a-InGaZnO4, In atom (bonded to 4 O; to 5 O without the defect; 2.59 Å from the defect) at an O vacancy (charge 0; the missing O was bonded to 2 In and 2 Ga; nearest metals In at 1.6 Å, Ga at 2.0 Å, Ga at 2.4 Å, In at 2.6 Å and Zn at 2.9 Å) | r2SCAN meta-GGA (remark: such values missed their lab check, which had only other elements; a learned potential made the glass) | quadrupole coupling C_Q of ¹¹⁵In 134 MHz | field-gradient asymmetry η 0.84